First-principles data

compound & space group & theory & remark & maximum zone-center phonon frequency (no LO-TO splitting) [cm⁻¹] \\
\hline
Cs$_{2}$HgS$_{2}$ & No. 139 & BEEF-vdW & without LO-TO splitting & 345 \\